First-principles data

According to PBEsol, a (10-10)-oriented surface of Fe3Sn [P63/mmc] (9.3 Å thick film) has a N(E) within ~0.2 eV of E_F of 0.783 states/eV per atom, an electron spin polarization in an energy window around E_F of -11.45 % and a largest local magnetic moment (spin contribution) of 2.449 μ_B.